crystal & case & theory & remark & stable charge state across the 4H-SiC band gap [e] \\
\hline
Si dangling bond (backed by three C) with added NH2 near the interface of SiO2 on the polar faces of 4H-SiC (model 3) & d = 0.7 Å into 4H-SiC, interface 1: SiO$_{2}$/Si-face 4H-SiC(0001) & DFT-HSE06 & one site in one model; shallow levels aren't counted; a lower structure may be missing; its depth differs with its charge & 0.00 \\